Simulation summary

Q: What does PBEsol on HSE06 geometries give for the F_O–Zn_Al complex in alpha-Al2O3 (charge +1, spin 1/2, about C1 symmetry, nucleus: O with 3 Al at 1.88 to 1.89 Å and 1 Zn at 2.17 Å, 2.57 Å from the atom with the most spin)?
A: The isotropic ¹⁷O hyperfine coupling a is -10.3 MHz, the axial ¹⁷O hyperfine coupling b (A∥ = a + 2b) is -12.1 MHz, the quadrupole coupling eQVzz/h of ¹⁷O is 2.64 MHz and the net spin on the atom (in its Voronoi cell) is 0.074 electrons.